{"formula": "clean (110)-oriented NiAl surface", "case": "C atom (in CH3; bonded to 3 H, and to Al and 2 Ni of the surface) of reacted InMe3 (split into C2H6In (on Al and Ni) and CH3 (on Al and Ni)), coverage 1.08 × 10¹⁴ cm⁻²", "xc": "r2SCAN on r2SCAN+rVV10 geometries", "remark": "other products may be lower", "initial-state Bader charge of C (no core hole) [e]": -0.65, "QTAIM charge of C in the presence of the core hole, including the hole's charge [e]": -1.34, "screening electrons gained by the adsorbate with the core hole (Bader count, which overstates charge transfer)": 0.57}
{"formula": "the reaction cyclo[CCCHCHCH]* → CCHCHCHC* on Si-terminated NiSi2(111)", "xc": "optB88-vdW//rev-vdW-DF2", "remark": "not checked against measurements; the surface itself rearranges", "reaction energy relative to isolated adsorbed species, without coadsorbate interactions [eV]": 1.07}
{"formula": "ScRu3C", "sg": "Pm-3m, #221", "xc": "PBEsol + Boltzmann transport", "remark": "the same calculation in r2SCAN missed its lab check", "phonon contribution to the electrical resistivity at 295 K [μΩ cm]": 17.1, "phonon contribution to the electrical resistivity at 373 K [μΩ cm]": 22.7, "phonon contribution to the electrical resistivity at 673 K [μΩ cm]": 42.7}
{"formula": "NbAl3", "sg": "I4/mmm, #139", "case": "(213) surface plane, outer planes as cut: Al/Nb/Al/Al at depths of 0.0/0.4/0.7/1.1 Å, axes: 3.8 × 3.8 × 8.6 Å", "xc": "rev-vdW-DF2", "remark": "not checked against measurements", "surface formation energy (at mid-range chemical potentials) [J/m²]": 2.20, "surface formation energy (Al-poor limit) [J/m²]": 2.15, "surface formation energy (Al-rich limit) [J/m²]": 2.25}
{"formula": "aqueous [SbF5]²⁻", "case": "distorted square pyramidal, singlet", "xc": "B3LYP-D4/C-PCM with no outer waters", "highest normal-mode frequency (harmonic) [cm-1]": 474}
{"formula": "L12 Al3Sc(111) / 7 atomic planes of Ta-terminated rock-salt TaN(111) / L12 Al3Sc(111) junction", "case": "bottom/middle/top, surface cell ratio 4:13:4, ε_max = 2.1%, in-plane rotation of close-packed rows between adjacent crystals 14° (lower interface), 14° (upper interface), twin-related leads", "xc": "RPBE", "remark": "the same calculation in r2SCAN missed its lab check; an idealized interface", "work of adhesion, TaN and upper Al3Sc [J/m²]": 3.07}
{"formula": "gas-phase reaction InFCl2 → InCl2 + F", "xc": "a collision-limit estimate on PBE0-D3(BJ)", "remark": "not checked against measurements", "log10(k∞,max/s⁻¹) at 200 °C": -29.4, "log10(k∞,max/s⁻¹) at 300 °C": -21.3, "log10(k∞,max/s⁻¹) at 400 °C": -15.6}
{"formula": "bcc Mo(211) with an ordered adlayer of one H atom per primitive surface cell", "case": "p(1×1) cell", "xc": "r²SCAN", "remark": "not checked against measurements; the layer's order was imposed; the layer has no moiré or disorder to scatter from", "electron interband reflection coefficient": 0.15}
{"formula": "alpha-quartz SiO2", "sg": "P3_221, #154", "case": "H–F complex (H_i–F_i), net spin moment: 1 μB for charge +1, 0 μB for charge 0, metastable defect configuration for charge 0", "xc": "DD-r2SCAN", "remark": "such values missed their lab check", "vertical luminescence energy for conduction-band electron capture, initial defect charge +1 [eV]": 6.17, "vertical photoionisation energy for electron release from charge state 0 [eV]": 10.30, "Eem for hole capture at q = 0 (vertical, if radiative) [eV]": 0.28, "optical ionization energy (vertical) for hole detrapping from charge +1 [eV]": 4.41}
{"formula": "4H-SiC", "case": "Fe interstitial (Fe_i), 4H polytype, charge 0, spin 1, about C3v symmetry, nucleus: Si with 4 C at 1.87 to 1.94 Å and 1 Fe at 2.33 Å, 2.33 Å from the atom with the most spin, mean of 3 alike", "xc": "HSE", "remark": "the isotropic part lacks core polarization", "²⁹Si A-tensor principal component of least magnitude [MHz]": -0.07, "²⁹Si hyperfine parameter A2 (principal values ordered by magnitude) [MHz]": 1.53, "largest-magnitude principal component of A(²⁹Si) [MHz]": -3.69}
{"formula": "a-InGaZnO4 (cooling rate 270 K/ps)", "case": "O atom (bonded to 1 In and 2 Ga at 1.83 to 2.18 Å), quenched sample no. 4, free of defects", "xc": "HSE06 on r2SCAN geometries", "remark": "such values missed their lab check; a learned potential made the glass", "electric quadrupole coupling constant C_Q of the O-17 nucleus [MHz]": 4.92}
{"formula": "polar orthorhombic (Pca21) HfO2 with Nb on 12.5% of the cation sites and N on 6.25% of the anion sites", "case": "stress-free, one quasi-random Hf28Nb4O60N4 cell, single domain, axis 1 the long one and 3 along the polarization as counted from fluorite", "xc": "r2SCAN+rVV10", "clamped-ion contribution to the piezoelectric constant e33 [C/m2]": 0.63, "relaxed-ion minus clamped-ion piezoelectric constant e33 [C/m2]": -1.85, "clamped-ion elastic constant C33 [GPa]": 462}